Computed values

Nb₂O₇PbTl₂ in C2/m by r²SCAN+rVV10 => average atomic basin volume of thallium from Bader analysis 26.1 Å^3, average atomic basin volume of lead from Bader analysis 18.8 Å^3, average atomic basin volume of niobium from Bader analysis 8.9 Å^3, average atomic basin volume of oxygen from Bader analysis 13.0 Å^3
O₆Sr₂VZr in Pnma by r²SCAN+U => average net Bader charge per Sr atom 1.63 e, average net Bader charge per Zr atom 2.60 e, average net Bader charge per V atom 2.25 e, average net Bader charge per O atom -1.35 e
Ti3Pd2 in P4/mmm by r2SCAN meta-GGA (remark: metallic, and in good metals electrons carry most of the heat) => K/G 2.72, compressional wave velocity 5.49 km s⁻¹, transverse wave speed cT 2.73 km s⁻¹, Debye-averaged speed of sound 3.06 km s⁻¹, Debye temperature 363 K, amorphous limit of the lattice thermal conductivity 0.97 W m⁻¹ K⁻¹
Pd2Pt7 in P-31m by r2SCAN meta-GGA => hydrostatic bulk modulus 245 GPa
As₂Pd₂Pr in I4/mmm by r2SCAN meta-GGA => average interband contribution to Im(ε) in the 800–2500 nm range 28
CoGaV₂ in P4/mmm by r2SCAN meta-GGA => maximum sphere-projected spin moment 1.61 μ_B
GeSi₂Sr₅ in I4/mcm by r2SCAN meta-GGA => plasma frequency ωp 1.34 eV, root-mean-square Fermi velocity 2.74 ×10⁵ m/s, bulk resistivity × electron mean free path 79.2 ×10⁻¹⁶ Ω m², smallest intraband plasma frequency 0.59 eV, ħω_p (max) 1.59 eV, product of bulk resistivity and mean free path (ρ0λ) along the optimal axis 55.9 ×10⁻¹⁶ Ω m²
Cl₆NpTl in P-31c by r²SCAN+rVV10 => electron effective mass m* 6.70 m_0
In₂RhSc in I4/mmm by r2SCAN meta-GGA => scandium 3d occupation number per atom 1.8, EF-referenced center of mass of the occupied Sc 3d partial DOS -2.19 eV, rhodium 4d occupation number per atom 8.4, EF-referenced center of mass of the occupied Rh 4d partial DOS -2.59 eV, indium 5s occupation number per atom 1.1, EF-referenced center of mass of the occupied In 5s partial DOS -5.78 eV
Ba2Pt4Ge3Sb in P-4m2 by r2SCAN meta-GGA => first-neighbor distance r(Pt–Ge) 2.59 angstrom, first-neighbor distance r(Pt–Sb) 2.66 angstrom, first-neighbor distance r(Ba–Pt) 3.41 angstrom
AgCuSc in I4mm by r2SCAN meta-GGA (remark: metallic, and in good metals electrons carry most of the heat) => Wiedemann–Franz estimate of κe at T = 300 K 67 W m⁻¹ K⁻¹, K/G 2.43, compressional wave velocity 4.76 km s⁻¹, transverse wave speed cT 2.45 km s⁻¹, Debye-averaged speed of sound 2.75 km s⁻¹, Debye temperature 320 K, amorphous limit of the lattice thermal conductivity 0.82 W m⁻¹ K⁻¹
Al₄Ga₃La₂Mg in P-4m2 by r2SCAN meta-GGA => La 5d partial density of states at the Fermi level per eV per La atom 1.00, La 4f partial density of states at the Fermi level per eV per La atom 0.21, Ga 4s partial density of states at the Fermi level per eV per Ga atom 0.15, Ga 4p partial density of states at the Fermi level per eV per Ga atom 0.28, Al 3p partial density of states at the Fermi level per eV per Al atom 0.30